Formula; System; Theory; Remark; Energy of the heaped or upright form less the flat-lying form [eV]
a 3-atom Ir cluster on bare AlN(10-10); unreacted with the surface; rev-vdW-DF2; the same calculation in r2SCAN+rVV10 missed its lab check; 1.38
cluster of 5 Cu atoms on W(110); adsorption only, no surface reaction; r2SCAN+rVV10; this method missed its lab check; 1.02
cluster of 4 Mo atoms on Ir(111); adsorption only, no surface reaction; RPBE; "the same calculation in r2SCAN+rVV10 missed its lab check; rests on an intact structure that is metastable against reacting with the surface"; 1.24
adsorbed gold cluster of 6 atoms on clean α-Al2O3(0001); adsorption only, no surface reaction; r2SCAN+rVV10; "this method missed its lab check; the flat form isn't level"; 0.71